Crystal	Case	Functional	Remark	Result
Si(111)-Cl surface	reaction GeH4(g) + Cl* → H* + GeH3Cl(g) (exchange with a surface group; the two bonds swap partners) at a surface Si atom, lateral cell area of 1.15 nm²	transition-state theory on r2SCAN+rVV10	not checked against measurements	base-10 logarithm of the per-site rate (s⁻¹, per free site) of barrier crossing from the gas at 1 Torr and 400 °C -13.3; base-10 logarithm of the per-site rate (s⁻¹, per free site) of barrier crossing from the gas at 1 Torr and 600 °C -9.7; base-10 logarithm of the per-site rate (s⁻¹, per free site) of barrier crossing from the gas at 1 Torr and 800 °C -7.3; base-10 logarithm of the per-site rate (s⁻¹, per free site) of barrier crossing from the gas at 1 Torr and 1000 °C -5.7
α-cristobalite SiO2(101) at a surface fluorine density of 4.9 nm⁻²	ligand transfer F* + Ga(CH3)3 → CH3* + GaF(CH3)2, which hands CH3 to a top Si atom (originally bonded to 3 O and 1 F), A = 1.63 nm² per surface cell	transition-state theory on rev-vdW-DF2//r2SCAN+rVV10	r2SCAN+rVV10 missed its lab check on barriers	log10 of the rate per empty site in s⁻¹ for gas-phase reactant at 1 Torr crossing the barrier at 150 °C -9.4; log10 of the rate per empty site in s⁻¹ for gas-phase reactant at 1 Torr crossing the barrier at 250 °C -7.7; log10 of the rate per empty site in s⁻¹ for gas-phase reactant at 1 Torr crossing the barrier at 350 °C -6.5; log10 k_ads→TS (s⁻¹) at 150 °C, adsorbed state as reactant -0.6; log10 k_ads→TS (s⁻¹) at 250 °C, adsorbed state as reactant 1.6; log10 k_ads→TS (s⁻¹) at 350 °C, adsorbed state as reactant 3.1
Si(001)-(2×1):H	reaction SnH4(g) + H* → SnH3* + H2(g) (exchange with a surface group; the two bonds swap partners) at a surface Ge atom next to Ge, lateral cell area of 2.36 nm²	transition-state theory on RPBE//r2SCAN+rVV10	not checked against measurements	base-10 logarithm of the per-site rate (s⁻¹, per free site) of barrier crossing from the gas at 1 Torr and 400 °C -11.7; base-10 logarithm of the per-site rate (s⁻¹, per free site) of barrier crossing from the gas at 1 Torr and 600 °C -8.2; base-10 logarithm of the per-site rate (s⁻¹, per free site) of barrier crossing from the gas at 1 Torr and 800 °C -6.0; base-10 logarithm of the per-site rate (s⁻¹, per free site) of barrier crossing from the gas at 1 Torr and 1000 °C -4.5
chlorine-passivated Ge(100)-2×1 surface with one chlorine atom on each dimer atom	etch step (*Ge)2(*GeCl)GeCl + H2O(g) → (*Ge)2(*GeCl)Ge(OH) + HCl(g) (H2O replacing Cl), 1.28 nm² slab model	transition-state theory on r2SCAN+rVV10	this method missed its lab check on barriers; the products lie above the transition state	log10 reaction rate (s⁻¹ per free site, from gas, 1 Torr, 25 °C) -3.6; log10 reaction rate (s⁻¹ per free site, from gas, 1 Torr, 250 °C) -1.3; log10 reaction rate (s⁻¹ per free site, from gas, 1 Torr, 600 °C) 0.0; log10 of the elementary-step rate constant in s⁻¹ from the adsorbed state at T = 25 °C -2.4; log10 of the elementary-step rate constant in s⁻¹ from the adsorbed state at T = 250 °C 3.7; log10 of the elementary-step rate constant in s⁻¹ from the adsorbed state at T = 600 °C 7.0
β-Si3N4(0001) with NH2 and NH coverages of 6.0 and 6.0 nm⁻²	etch step (*N)2SnF2 + HCl(g) → (*N)SnClF2 + *NH (HCl breaking the Sn-N back bond; once the site has reacted with 1 HF; Sn in place of the reacting Si atom; the site also has a dative bond to *NH2), 1.50 nm² slab model	transition-state theory on r2SCAN+rVV10	this method missed its lab check on barriers; a higher saddle may lie on the way	log10 reaction rate (s⁻¹ per free site, from gas, 1 Torr, 250 °C) -16.7; log10 reaction rate (s⁻¹ per free site, from gas, 1 Torr, 600 °C) -9.2
amorphous HfF4	ligand transfer F* + SiCl2(CH3)2 → Cl* + SiFCl(CH3)2, which hands Cl to a top Hf atom (originally bonded to 6 F), 1.39 nm² cell	transition-state theory on HSE06-D3(BJ)//r2SCAN+rVV10	r2SCAN+rVV10 missed its lab check on barriers; one site of one small amorphous model	log10 of the rate per empty site in s⁻¹ for gas-phase reactant at 1 Torr crossing the barrier at 150 °C 0.3; log10 of the rate per empty site in s⁻¹ for gas-phase reactant at 1 Torr crossing the barrier at 250 °C 0.2; log10 of the rate per empty site in s⁻¹ for gas-phase reactant at 1 Torr crossing the barrier at 350 °C 0.2; log10 k_ads→TS (s⁻¹) at 150 °C, adsorbed state as reactant 4.2; log10 k_ads→TS (s⁻¹) at 250 °C, adsorbed state as reactant 5.8; log10 k_ads→TS (s⁻¹) at 350 °C, adsorbed state as reactant 6.8
4H-SiC(0001) with single-bilayer steps and hydrogen passivation everywhere but the reaction site	reaction PH3(g) → PH2* + H* (dissociative adsorption; PH2 goes to the Si atom and H to the C atom) at an atom of a step's edge and a top atom bonded to it (bare C and bare Si), lateral cell area of 2.62 nm²	transition-state theory on HSE06-D3(BJ)//r2SCAN+rVV10	r2SCAN+rVV10 missed its lab check on barriers	base-10 logarithm of the per-site rate (s⁻¹, per free site) of barrier crossing from the gas at 1 Torr and 1100 °C 4.5; base-10 logarithm of the per-site rate (s⁻¹, per free site) of barrier crossing from the gas at 1 Torr and 1350 °C 4.3; base-10 logarithm of the per-site rate (s⁻¹, per free site) of barrier crossing from the gas at 1 Torr and 1600 °C 4.2; log10 k_ads→TS (k in s⁻¹) at 1100 °C 10.2; log10 k_ads→TS (k in s⁻¹) at 1350 °C 10.5; log10 k_ads→TS (k in s⁻¹) at 1600 °C 10.8